Computed values

| Formula | Symmetry | System | Method | Calculated excess of a free layer's least direct gap over its band gap [eV] | Depth of a free layer's highest filled level below the vacuum's [eV] | Step in the vacuum level across a free layer [eV] | Calculated excess of a free layer's band gap over the crystal's [eV] | Net moment of a free layer [μB per nm²] |
|---|---|---|---|---|---|---|---|---|
| As2SeS2 | Cm | - | r2SCAN+rVV10 | 0.08 | 6.00 | 1.07 | 1.34 | 0 |
| PoSe$_{2}$ | P-3m1, #164 | - | vdW-DF-cx | 0.40 | 6.08 | 0.00 | 0.78 | 0 |
| CuBr-IV | P4/nmm | - | r2SCAN+rVV10 | 0.00 | 5.43 | 0.00 | 0.69 | 0 |
| 3R-MoTe$_{2}$ | - | - | r2SCAN+rVV10 | 0.00 | 5.08 | 0.00 | 0.26 | 0 |
| MoO2Cl2 | Fmm2 | - | vdW-DF3-opt2 | 0.10 | 8.23 | 0.00 | 0.31 | 0 |
| BeHCl | Cmc2$_{1}$, #36 | orbitals: Be Cl H | r2SCAN+rVV10 | 0.14 | 8.04 | 0.00 | 0.24 | 0 |
| SbAsP$_{2}$Se$_{6}$ | Cm, #8 | - | vdW-DF-cx | 0.30 | 4.86 | 0.14 | 0.38 | 0 |
| NbOBr$_{2}$Cl | C2, #5 | - | vdW-DF3-opt2 | 0.02 | 7.11 | 0.00 | 0.01 | 0 |
| beta-ZrNCl | - | - | rev-vdW-DF2 | 0.21 | 6.86 | 0.00 | 0.16 | 0 |
| GaAsTe | Pmc2$_{1}$, #26 | - | rev-vdW-DF2 | 0.03 | 5.28 | 0.00 | 0.28 | 0 |
| Si$_{2}$HBr | P3m1, #156 | - | optB86b-vdW | 0.00 | 5.36 | 0.75 | 0.04 | 0 |
| MgH$_{2}$F$_{4}$ | P2$_{1}$/c, #14 | - | rev-vdW-DF2 | 0.00 | 10.14 | 0.00 | 0.32 | 0 |
| CuNbS3 | P21/m | - | r2SCAN+rVV10 | 0.00 | 6.06 | 0.00 | 0.12 | 0 |
| AcHCl$_{2}$ | P6$_{3}$/mmc, #194 | - | optB86b-vdW | 0.35 | 7.46 | 0.00 | 0.41 | 0 |
| LiBiPoI$_{2}$ | R3m, #160 | - | optB86b-vdW | 0.10 | 6.04 | 1.63 | 0.18 | 0 |
| orthorhombic AlCl2F | Immm, no. 71 | - | optB86b-vdW | 0.00 | 7.86 | 0.00 | 0.08 | 0 |
| Pb$_{3}$S$_{2}$I$_{2}$ | R-3m, #166 | - | rev-vdW-DF2 | 0.00 | 6.02 | 0.00 | 0.25 | 0 |
| CuTe$_{2}$Cl | P2$_{1}$/c, #14 | - | r2SCAN+D4 | 0.22 | 5.21 | 0.00 | 0.37 | 0 |
| Mg(OH)Cl | P2$_{1}$/m, #11 | - | vdW-DF3-opt2 | 0.00 | 6.68 | 0.00 | -0.39 | 0 |
| P$_{2}$Se$_{3}$ | C2, #5 | - | optB86b-vdW | 0.17 | 5.59 | 0.00 | 1.00 | 0 |
| NbSeCl | P-3m1, #164 | - | vdW-DF-cx | 0.33 | 4.87 | 1.16 | 1.27 | 0 |
| W2O4NCl | Pm | - | r2SCAN+D4 | 1.09 | 7.53 | 0.94 | 0.02 | 0 |
| Bi$_{2}$OS$_{2}$ | P4/nmm, #129 | - | rev-vdW-DF2 | 0.00 | 5.28 | 0.00 | 0.06 | 0 |
| NbS$_{2}$Cl$_{2}$ | C2/m, #12 | - | r2SCAN+rVV10 | 0.00 | 5.93 | 0.00 | 0.29 | 0 |
| LiGa$_{2}$S$_{2}$Br | P3m1, #156 | - | DFT (r2SCAN) | 0.00 | 6.21 | 2.97 | -0.93 | 0 |
| Ti$_{2}$N$_{2}$ICl | P2/c, #13 | - | r2SCAN+rVV10 | 0.00 | 6.47 | 0.00 | 0.01 | 0 |
| Si$_{2}$O$_{3}$Cl$_{2}$ | P321, #150 | - | optB86b-vdW | 0.00 | 8.19 | 0.00 | 0.34 | 0 |
| Lu(OH)Cl$_{2}$ | C2/m, #12 | - | r2SCAN+D4 | 0.11 | 8.04 | 0.00 | 0.40 | 0 |
| Bi$_{2}$Ge$_{2}$Po$_{2}$Te$_{3}$ | P3m1, #156 | - | r2SCAN+D4 | 0.15 | 4.88 | 0.92 | 0.25 | 0 |
| Zn$_{2}$P$_{2}$S$_{6}$ | C2, #5 | - | r2SCAN+rVV10 | 0.32 | 6.60 | 0.00 | 0.22 | 0 |
| BiAlTe$_{3}$ | R3m, #160 | - | r2SCAN+rVV10 | 0.09 | 5.20 | 0.74 | 0.20 | 0 |
| 3R-Lu$_{2}$CCl$_{2}$ | - | - | r2SCAN+rVV10 | 0.14 | 5.85 | 0.00 | 0.03 | 0 |